Computed values

When Ni replacing Al at the coincidence interface between NiAl(110) and Ru(0001) (substituting on the most open Al site, one antisite atom per 0.93 nm², matched at 8:15 surface cells, rotated by 30°, Ru strained by -0.2% and -2.2%) is calculated with r²SCAN (remark: not checked against measurements; an idealized interface, with no sites tried inside the Ru), the segregation energy from a substitutional site in bulk NiAl (negative if bound) is 0.16 eV.
We ran transition-state theory on RPBE//r2SCAN+rVV10 on the etch step (*O)2SiF2 + HF(g) + HF(g) → (*O)SiF3 + *OH + HF(g) (HF breaking the Si-O back bond, with a second HF as the proton's relay; once the site has reacted with 1 HF) on α-cristobalite SiO2(101) with 4.9 single silanols per nm² (1.63 nm² cell) (remark: r2SCAN+rVV10 missed its lab check on barriers; a higher saddle may lie on the way) and found that its log10 of the rate constant of crossing the barrier in s⁻¹ (from the adsorbed state, 25 °C) is -15.4, its log10 of the rate constant of crossing the barrier in s⁻¹ (from the adsorbed state, 250 °C) is -3.9 and its log10 of the rate constant of crossing the barrier in s⁻¹ (from the adsorbed state, 600 °C) is 2.2.
We ran r2SCAN+rVV10 on α-Al2O3(0001) (initially bare) at a coverage of 10.2 HF/nm² (surface area of 1.37 nm² per cell) (remark: a rebuilt layer, which a real surface needn't reach) and found that its mean Bader charge before the modification (lifted surface O bonded to 2 H of the added atoms) is -1.71 e, its mean Bader charge after the modification (lifted surface O bonded to 2 H of the added atoms) is -1.33 e, its mean length of the intact back bonds to Al before the modification (lifted surface O bonded to 2 H of the added atoms) is 1.687 Å and its mean length of the intact back bonds to Al after the modification (lifted surface O bonded to 2 H of the added atoms) is 1.842 Å.
When the gas-phase reaction Zr(OMe)4 → Zr(OMe)3 + OMe is calculated with ωB97M-V//PBE0-D3(BJ) (remark: not checked against measurements), the bond dissociation enthalpy at 298 K is 464.6 kJ/mol, the Gibbs energy of reaction at 298 K and 1 bar is 409 kJ/mol, the Gibbs energy of reaction at 500 K and 1 bar is 368 kJ/mol and the Gibbs energy of reaction at 700 K and 1 bar is 326 kJ/mol.
We ran r2SCAN+rVV10 on the etch step CCl4(g) → CCl3 (on 3 Cu) + Cl (on 3 Cu), where the CCl3 is held only through its Cl, with no bond from its C to the surface (CCl4 breaking its C-Cl bond) on clean Cu(111) (surface area of 0.88 nm² per cell) (remark: not checked against measurements; a far lower form of the product probably exists) and found that its reverse barrier is 1.38 eV.
When one Ne atom on free-standing graphene with a six-atom hole (one ring) (in the van der Waals well) is calculated with HSE06-D3(BJ) on r2SCAN+rVV10 geometries, the size of the largest atomic moment that opposes the main one (in its PAW sphere) is 0.58 μB and the size of the largest atomic moment (in its PAW sphere) is 0.58 μB.
We ran r2SCAN (VASP) on Bi on As's site at the coherent twin boundary on (111) in BAs (space group F-43m) (a rotation twin, charge 0, relative to its site in the bulk) (remark: not checked against measurements) and found that its site energy (1.1 Å from the fault's middle towards the cation face, in hexagonal stacking) is -0.104 eV, its site energy (1.7 Å from the fault's middle towards the anion face, in cubic stacking) is -0.026 eV, its site energy (3.8 Å from the fault's middle towards the cation face, in cubic stacking) is 0.004 eV, its site energy (4.5 Å from the fault's middle towards the anion face, in cubic stacking) is 0.001 eV and its site energy (6.6 Å from the fault's middle towards the cation face, in cubic stacking) is 0.000 eV.
When an O atom (bonded to 2 In and 2 Ga; to 2 In and 1 Ga without the defect; 2.80 Å from the defect) at interstitial H (charge -1; as H on metal; nearest metals Zn at 1.8 Å, In at 1.9 Å, Zn at 2.7 Å, Ga at 2.7 Å and In at 2.8 Å) in amorphous InGaZnO4 with a low mass density of 5.24 g cm⁻³ is calculated with r²SCAN (remark: not checked against measurements; a learned potential made the glass; usually not the lowest form at this charge; includes a lasting rearrangement of the glass; without the cell's charged background, about 0.2 eV higher per unit of positive charge; with the core hole its sign may differ), the initial-state O 1s binding-energy shift (relative to its element's mean in the defect-free film) is 0.00 eV and the initial-state O 1s binding-energy shift (relative to the same atom without the defect) is -0.01 eV.
When antipolar orthorhombic (Pbca) Hf0.5Zr0.5O2 doped with 12.5 cat.% Y, charge-compensated by oxygen vacancies on 3.12% of the O sites (σ = 0, single SQS configuration, Hf14Zr14Y4O62) is calculated with r2SCAN+rVV10, the volume per cation site is 34.10 Å³.
When a freestanding 0.41 nm (110) film of ruthenium monosilicide (space group Pm-3m) (2 monolayers) is calculated with RPBE on rescaled r2SCAN geometries (remark: not checked against measurements), the excess energy over the bulk crystal (0 K) is 0.617 eV/atom and the excess energy per nominal surface area (0 K) is 1.61 J/m².
We ran r2SCAN on r2SCAN+rVV10 geometries on substitutional H_O defect at the (010) 180° domain wall of Pca2_1 Hf0.5Zr0.5O2 (tetragonal distortion in antiphase across a Pbca-like boundary, polar layers not offset, cation planes alternating along the c axis, net charge +1, defect at nonpolar parent coordinates (0.25, 0.25, 0.25), O site of coordination number 4, 53 Å² of boundary per defect, boundary motion with O traversing the cation plane) (remark: not checked against measurements) and found that its barrier for the same area of wall without the defect is 0.774 eV.
We ran r2SCAN-D4//ωB97X-D3(BJ) on the gas-phase ion-pair formation e⁻ + HfH(NMe2)3 → HfH(NMe2)2⁺ + NMe2⁻ + e⁻ (remark: not checked against measurements) and found that its thermochemical threshold energy at 0 K is 9.42 eV.
We ran harmonic transition-state theory on RPBE//rev-vdW-DF2 on the reaction Mo((CH3)3CN)2(N(CH3)2)2* → Mo((CH3)3CN)2(N(CH3)2)* + N(CH3)2* on Mo/N-terminated β-Mo2N(001) (remark: the program warned about an electronic state) and found that its log10 of the forward rate constant in s⁻¹ (200 °C) is 8.1, its log10 of the forward rate constant in s⁻¹ (300 °C) is 9.0, its log10 of the forward rate constant in s⁻¹ (400 °C) is 9.7, its log10 of the backward rate constant in s⁻¹ (300 °C, per site at unit coverages) is 2.1 and its log10 of the reaction probability per collision from the gas (300 °C) is -8.4.
When wurtzite GaN co-doped with Mg (8.33% of cation sites) and Zr (8.33% of cation sites) ((0001) film, in-plane biaxial strain -2%, a single quasi-random Ga40Mg4Zr4N48 configuration) is calculated with r²SCAN (remark: not checked against measurements), the electromechanical coupling kt² is 1.9 %.
When the reaction Si2H6(g) + Cl* → SiH3* + SiH3Cl(g) (exchange with a surface group; the two bonds swap partners) at a surface Si atom that is rebonded to a step on Cl-covered Si(001)-2×1 with rebonded SB steps (A = 4.73 nm² per surface cell) is calculated with HSE06-D3(BJ)//r2SCAN+rVV10 (remark: not checked against measurements; other bonds change too; the product isn't quite the equation's), the reaction energy (from the separated reactants to the separated products) is -0.37 eV and the reaction energy (from the separated reactants to the adsorbed products, before desorption) is 1.29 eV.
We ran rev-vdW-DF2 on Ti(CH3C(CH2)CH3)(CH3)Cl2/Al3Ti(110) (Al-terminated) and found that its net Bader charge on the adsorbate is -2.35 e, its work function change on adsorption (one adsorbate per 1.4 nm²) is -0.03 eV and its highest harmonic wavenumber of the adsorbate is 3003 cm-1.
We ran RPBE//rev-vdW-DF2 on the reaction MoCl3* → MoCl2* + Cl* on Si-terminated Mo5Si3(110) and found that its activation barrier from the adsorbed reactant is 0.66 eV.
We ran LAK on r2SCAN geometries on an O atom (bonded to 2 In and 1 Zn; 3.30 Å from the defect) at an O vacancy holding one H (charge -1; as H on metal; the missing O was bonded to 1 In, 1 Ga and 2 Zn; nearest metals Zn at 1.9 Å, Ga at 1.9 Å, Zn at 2.4 Å, In at 3.2 Å and Ga at 3.4 Å) in amorphous 3:1:2 indium-gallium-zinc oxide (remark: such values missed their lab check; a learned potential made the glass; it may ionize in a larger cell; metals trap two of the electrons, and in HSE06 such forms are almost never as stable as charge +1) and found that its quadrupole coupling C_Q of ¹⁷O is 4.44 MHz.
We ran r²SCAN on zincblende GaN with 4.17% Sb cation substitution (σ = 0, single SQS configuration, Ga46Sb2N48) (remark: not checked against measurements) and found that its energy relative to the wurtzite phase is 19.5 meV per formula unit.
We ran PBEsol on HSE06 geometries on the B-B pair (B(Ga)–B(Ga)) in hexagonal gallium mononitride (charge +1, spin 1/2, about C1 symmetry, nucleus: Ga with 4 N at 1.91 to 2.01 Å, 2.01 Å from the atom with the most spin) (remark: the isotropic part lacks core polarization) and found that its isotropic ⁶⁹Ga hyperfine coupling a is -77.8 MHz and its axial ⁶⁹Ga hyperfine coupling b (A∥ = a + 2b) is -2.65 MHz.
When 6.25 cat.% Sr-doped tetragonal (P42/nmc) ZrO2 with charge-compensating vacancies on 3.12% of the oxygen sites and the dopants filling consecutive cation planes perpendicular to the c axis of the polar phase (fully relaxed Zr30Sr2O62 supercell) is calculated with HSE06 (remark: not checked against measurements; the tetragonal cell is distorted, and is tetragonal only on average), the computed band gap (counting any defect levels) is 5.37 eV.
We ran rev-vdW-DF2 on CH2CCHC adsorbed on Ir(111) and found that its shortest bond from adsorbate C to surface Ir is 1.97 Å, its longest C-C bond length within the adsorbate is 1.47 Å and its C-H bond length within the adsorbate is 1.10 Å.
We ran transition-state theory on rev-vdW-DF2//r2SCAN+rVV10 (no better than guessing on published processes) on the initial uptake of HfCl4 after the inhibitor ethanol (100 Pa; a layer with a one-molecule gap in each cell wherever it stays) on model Cu native oxide (Cu2O(100), [μ-OH] = 5.6 nm⁻²) vs. a-SiO2 ([OH] = 4.1 nm⁻²) (gas-phase precursor at a pressure of 10 Pa) (remark: this method missed its lab check on sticking probabilities; first steps on ideal surfaces, not a film's selectivity; one patch of a glass that a learned potential made; the limits are for a further step that takes 1 s or no time; the slab has a lower form; this approach missed its lab check on selectivity; uptake on oxidised Cu may be too low) and found that its lower limit of log10 of the uptake rate on oxidised Cu over that on SiO2 (150 °C) is -6.0, its lower limit of log10 of the uptake rate on oxidised Cu over that on SiO2 (250 °C) is -5.3, its lower limit of log10 of the uptake rate on oxidised Cu over that on SiO2 (350 °C) is -4.5, its upper limit of log10 of the uptake rate on oxidised Cu over that on SiO2 (150 °C) is -0.3, its upper limit of log10 of the uptake rate on oxidised Cu over that on SiO2 (250 °C) is -0.5 and its upper limit of log10 of the uptake rate on oxidised Cu over that on SiO2 (350 °C) is -0.5.
When the O atom (of those within 4 Å) whose 1s level changes most at interstitial H (charge -1) in amorphous 2:1:2 indium-gallium-zinc oxide is calculated with r²SCAN (remark: such values missed their lab check; a learned potential made the glass; some sites aren't minima in HSE06; some sites include a lasting rearrangement of the glass; most sites probably have a lower form), the size of the quadrupole coupling C_Q of ¹⁷O (mean over 16 sites) is 3.52 MHz, the size of the quadrupole coupling C_Q of ¹⁷O (lowest of 16 sites) is 1.98 MHz, the size of the quadrupole coupling C_Q of ¹⁷O (highest of 16 sites) is 5.51 MHz, the scatter (1σ) of the size of the quadrupole coupling C_Q of ¹⁷O (over 16 sites) is 0.99 MHz, the size of the quadrupole coupling C_Q of ¹⁷O (mean over the 3 sites where it's bonded to 3 In) is 4.96 MHz and the size of the quadrupole coupling C_Q of ¹⁷O (mean over the 3 sites where it's bonded to 1 In, 1 Ga and 1 Zn) is 3.94 MHz.
When a Ga atom (neighbours O at 1.81, 1.84, 1.86 and 1.94 Å; nearest metal Ga at 3.06 Å; 3.1 Å from the defect) at an O vacancy (charge +1; the missing O was bonded to 2 Ga and 2 Zn; nearest metals Ga at 2.0 Å, Ga at 2.1 Å, Zn at 2.5 Å, Zn at 2.7 Å and Ga at 3.1 Å) in amorphous Ga-Zn oxide (Ga:Zn = 5:1) is calculated with HSE06 on r2SCAN geometries (remark: a learned potential made the glass; this form is never the stable one in HSE06), the net s spin on the atom (in its PAW sphere) is 0.006 electrons, the net p spin on the atom (in its PAW sphere) is 0.003 electrons and the net d spin on the atom (in its PAW sphere) is 0.001 electrons.
We ran HSE06//r2SCAN+rVV10 on a single Ti adatom on clean AlN(10-10) (remark: the same calculation in r2SCAN+rVV10 missed its lab check on barriers; the adatom is metastable, as it's lower once it enters or rearranges the surface; assumes that the spin changes freely along the path) and found that its hopping diffusion barrier in the second easiest direction is 2.064 eV.
We ran r²SCAN on interstitial H (H(i)) in hafnium(IV) silicate (space group I4_1/amd) (energetically preferred configuration in each charge state) (remark: not checked against measurements) and found that its lowest principal value of the elastic dipole (positive if it expands the crystal) (charge -1, Fermi level at the valence band top) is -2.7 eV, its middle principal value of the elastic dipole (positive if it expands the crystal) (charge -1, Fermi level at the valence band top) is 4.4 eV and its highest principal value of the elastic dipole (positive if it expands the crystal) (charge -1, Fermi level at the valence band top) is 13.6 eV.
We ran RPBE ΔSCF on r2SCAN+rVV10 geometries on an O atom (bonded to C, and to 2 W of the surface) of intact adsorbed CO2 on clean W(110) (θ = 0.88 nm⁻²) (remark: not checked against measurements; at best metastable, as a reacted form is lower) and found that its core-level O 1s binding-energy shift (relative to O bonded to C in gaseous CO2, after adding the adsorbate-free surface's work function) is -5.23 eV.
We ran r²SCAN on Na hopping between interstitial positions in rhombohedral lanthanum aluminium oxide (path: the lowest for long-range travel, charge +1) (remark: rough, as the host's stress is far from linear; not checked against measurements) and found that its migration barrier at a hydrostatic volume change of -1.5% is 1.259 eV, its migration barrier at a hydrostatic volume change of +1.5% is 1.168 eV and its migration barrier at +2% biaxial strain in the (001) plane is 0.829 eV.
When interstitial Cl (Cl(i)) in α-tin(II) oxide (at the chemical-potential limit giving the lowest formation energy, Δμ(Cl) = -1.82 eV (elemental reference)) is calculated with r2SCAN+rVV10 with HSE06 band edges + a hydrogenic model with r2SCAN's band mass (remark: an unsure finite-size correction; a lower state may be missing; not converged with the cell's size; not checked against measurements), the formation energy with Fermi level at valence band top (charge 0) is 2.11 eV.
When Al-doped monoclinic ZrO2 (P21/c) with Al on 6.25% of cation sites and charge-compensating vacancies on 1.56% of O sites (on a (001) polar-phase template at -2% epitaxial strain, in its own energetically favored orientation, one Zr30Al2O63 quasirandom configuration) is calculated with HSE06 on r2SCAN+rVV10 geometries (remark: not checked against measurements), the highest filled level relative to the polar Pca21 film's (aligned at the anions) is -0.07 eV and the lowest empty level relative to the polar Pca21 film's (aligned at the anions) is -0.11 eV.
When a Si atom (bonded to N and 3 C) of intact adsorbed SiMe3(NMe2) on bare Al(111) (coverage 0.91 per nm²) is calculated with r2SCAN on r2SCAN+rVV10 geometries, the Bader charge of Si (ground state) is 2.84 e.